Simulation summary

TM run on ScZrSe [P4/nmm] finished: density of states within about 0.2 eV of the Fermi level = 0.940 states/eV per atom
DFT-PBEsol run on AuNiSb [F-43m], (110) surface, 4.2 Å thin film finished: density of states within about 0.2 eV of the Fermi level = 0.907 states/eV per atom
vdW-DF2 run on Pd2CuAl [I4/mmm], (100) surface, 8.0 Å thin film (remark: doubtful) finished: density of states within about 0.2 eV of the Fermi level = 0.371 states/eV per atom
HSE12s run on Sc2ZrN3 [P-3m1], (11-20) surface, 9.5 Å thin film finished: density of states within about 0.2 eV of the Fermi level = 0.231 states/eV per atom
mTASK run on MgHfZrAg [P4mm], (110) surface, 4.5 Å film finished: density of states within about 0.2 eV of the Fermi level = 0.545 states/eV per atom
hybrid DFT (HSE06) run on Ti5In4Al [P4/mmm], (101) surface, 8.7 Å film finished: density of states within about 0.2 eV of the Fermi level = 0.488 states/eV per atom
TM run on RhPtCu4 [P4/mmm], (110) surface, 3.8 Å film finished: density of states within about 0.2 eV of the Fermi level = 1.139 states/eV per atom
DFT (r2SCAN) run on Co2Pt2Cu3 [C2/m], (100) surface, 10.2 Å thin film finished: density of states within about 0.2 eV of the Fermi level = 0.657 states/eV per atom, spin polarisation near the Fermi level = -49.19 %, largest spin moment on one atom = 2.063 μB
DFT (r2SCAN) run on YRuSi [P4/nmm], (100) surface, 14.6 Å film finished: density of states within about 0.2 eV of the Fermi level = 0.723 states/eV per atom
WC run on NbAu2Zn3 [P4/mmm], (101) surface, 5.5 Å thin film finished: density of states within about 0.2 eV of the Fermi level = 0.574 states/eV per atom
hybrid DFT (HSE06) run on MgLaPd2Zn [I-4m2], (100) surface, 6.0 Å thin film finished: density of states within about 0.2 eV of the Fermi level = 0.299 states/eV per atom
OFR2 run on Nb3WSe8 [Cm], sheet, 2 layers finished: density of states within about 0.2 eV of the Fermi level = 0.539 states/eV per atom
r²SCAN+D3(BJ) run on CaCuSn [P-62m] finished: density of states within about 0.2 eV of the Fermi level = 0.388 states/eV per atom
rev-vdW-DF2 run on Zr4VN4 [I4/m] finished: density of states within about 0.2 eV of the Fermi level = 0.415 states/eV per atom
r²SCAN+rVV10 run on HfNiGe [Pnma], (010) surface, 3.8 Å film finished: density of states within about 0.2 eV of the Fermi level = 0.484 states/eV per atom
HISS run on LaPdGe2 [Cmcm], (001) surface, 4.4 Å film finished: density of states within about 0.2 eV of the Fermi level = 0.563 states/eV per atom
HSEsol+SOC run on SrLaAgIn [F-43m], (110) surface, 5.5 Å thin film finished: density of states within about 0.2 eV of the Fermi level = 0.796 states/eV per atom
DFT-PBEsol run on Ti4MoIr5 [P4/mmm] finished: density of states within about 0.2 eV of the Fermi level = 0.950 states/eV per atom
DFT (r2SCAN) run on BaPdCuGa2 [P4/nmm], (110) surface, 10.9 Å thin film finished: density of states within about 0.2 eV of the Fermi level = 0.499 states/eV per atom
DFT (LDA) run on PtCu3 [I4/mmm], (100) surface, 3.7 Å thin film finished: density of states within about 0.2 eV of the Fermi level = 0.502 states/eV per atom
DFT (r2SCAN) run on Y5RhPd4 [P4/mmm], (101) surface, 10.1 Å thin film finished: density of states within about 0.2 eV of the Fermi level = 0.535 states/eV per atom
optB88-vdW run on GaAl2PAs2 [Immm], (001) surface, 17.0 Å thin film finished: density of states within about 0.2 eV of the Fermi level = 0.398 states/eV per atom
DFT (LDA) run on Pt3Pd [P63/mmc], (0001) surface, 7.0 Å film finished: density of states within about 0.2 eV of the Fermi level = 2.054 states/eV per atom
MS-B86bl run on NiCu2 [P-3m1] finished: density of states within about 0.2 eV of the Fermi level = 0.587 states/eV per atom, mean Fermi velocity = 4.858 10⁵ m/s